Calculated properties

| Formula | System | Method | Remark | Length of the longest Si-H bond within the adsorbed species [Å] | r(Si–Si) within the adsorbate [Å] |
|---|---|---|---|---|---|
| Si2H6* on Si-terminated CoSi2(111) precovered by CH2CHCH2* at 6.3 nm⁻² | 1.12 nm² of surface per periodic cell | rev-vdW-DF2 | the surface itself rearranges; the search may have missed a lower arrangement of the layer | 1.50 | 2.34 |
| Si3H8 adsorbed on Ni/Si-terminated NiSi(111) precovered with 2.6 Si per nm² | 1.16 nm² cell | rev-vdW-DF2 | - | 1.50 | 2.35 |
| Si2H6 adsorbed on Si-terminated tetragonal MoSi2(112) precovered with 4.0 N(CH3)2 per nm² | 1.24 nm² of surface per periodic cell | rev-vdW-DF2 | - | 1.50 | 2.35 |